Computed values

PtSnS₄ in P3m1, -1.6% axial strain in the [11-20] direction | PBE+D3(BJ) | volume: 20.4 Å³/atom